First-principles data

formula	symmetry	system	functional	phonon thermal conductivity in the a direction inside one 100 nm grain [W/m-K]	phonon thermal conductivity in the b direction inside one 100 nm grain [W/m-K]	intragranular κ_lat along the c axis (grain size 100 nm) [W/m-K]
copper beryllium gallium sulfide (CuBe2GaS4)	I-42m	at 600 K	DFT-r2SCAN	5.6	5.6	3.4
NbOBr2	C2	at 300 K	r2SCAN+rVV10	0.98	10	7.0